First-principles data

We ran DFT (r2SCAN) on ordered CuTlS$_{0.5}$Te$_{1.5}$ (space group #5) and found that its ΔE$_f$ is -0.20 eV atom⁻¹.